DFT results

PBEsol+DMFT at 600 K with a fixed double counting, paramagnetic run on Fe2TiAl in Fm-3m, double counting: fixed, bands: pbesol, kelvin: 600 finished: DMFT bandgap E_g in the PM phase = 0.0 eV, mass enhancement m*/m from DFT+DMFT = 1.51, Sommerfeld coefficient γ per formula unit from DMFT = 20.4 mJ/(mol K²), largest long-time local moment (z component, paramagnetic DMFT) = 0.42 μ_B, largest DMFT instantaneous on-site magnetic moment (z component) = 1.73 μ_B
r2SCAN+DMFT at 600 K with a fixed double counting, paramagnetic run on Nb12Mn3Fe in Fm-3, double counting: fixed, bands: r2scan, kelvin: 600 finished: DMFT bandgap E_g in the PM phase = 0.0 eV, mass enhancement m*/m from DFT+DMFT = 1.22, Sommerfeld coefficient γ per formula unit from DMFT = 38.1 mJ/(mol K²), largest long-time local moment (z component, paramagnetic DMFT) = 0.48 μ_B, largest DMFT instantaneous on-site magnetic moment (z component) = 2.13 μ_B